Fr5CuO2Po (P4/mmm) ([110] axis strained uniaxially by +1.5%) was studied in r2SCAN+rVV10, where its strain energy equals 0.606 meV/atom and its uniaxial stress σ (positive in tension) equals 0.314 GPa.

Within MACE-MPA-0+D3(BJ) (machine-learned potential), In2Al2NP3 (Amm2) (-3% (001) biaxial strain) is found to have a strain energy of 9.714 meV/atom and an average in-plane stress (tensile positive) of -2.655 GPa.